trigonal MnAl₂Pd₉ in P3̄m1, trigonal by MACE-MPA-0 (machine-learned potential) => elastic-constant Debye temperature T_D 316.0 K
orthorhombic IrCu₂Al₄ in Cmmm, orthorhombic by LDA => elastic-constant Debye temperature T_D 490.8 K
InGa3P2Bi2 in Amm2 by PBEsol => elastic-constant Debye temperature T_D 218.5 K
trigonal Cu₂GeSe₃ in P31m, trigonal by PET-MAD-S 1.6 (machine-learned potential) => elastic-constant Debye temperature T_D 224.9 K [experiment: Cu2GeSe3 (Imm2): Debye temperature 170 K]
orthorhombic In₂BAs₂Sb in Imm2, orthorhombic by PET-OMat-S+D3(BJ) (machine-learned potential) => elastic-constant Debye temperature T_D 271.8 K
Sr2YNbO6 in C2/m by PBEsol => elastic-constant Debye temperature T_D 489.6 K
MgNi2Al in P4/mmm by PBEsol => elastic-constant Debye temperature T_D 443.8 K
HfTiMnNi in P4mm by PBEsol => elastic-constant Debye temperature T_D 335.9 K
Li3InAl2Te6 in I-4 by PBEsol => elastic-constant Debye temperature T_D 175.3 K
trigonal NiCuAl₂ in P3m1, trigonal by HSE06 => elastic-constant Debye temperature T_D 396.8 K
triclinic KGaGeBrCl₅ in P1, triclinic by PBEsol => elastic-constant Debye temperature T_D 156.5 K
tetragonal Sr₄SbTe₂Cl in I4/mmm, tetragonal by PBEsol => elastic-constant Debye temperature T_D 211.8 K
Ag4TiTe4 in I-42m by PBEsol => elastic-constant Debye temperature T_D 168.3 K
BaSrMoWO8 in I-4m2 by PET-MAD-S 1.6 (machine-learned potential) => elastic-constant Debye temperature T_D 271.0 K
trigonal Zr₂O in P3̄m1, trigonal by r2SCAN => elastic-constant Debye temperature T_D 494.8 K
RbVTe3 in C2221 by PBEsol => elastic-constant Debye temperature T_D 145.1 K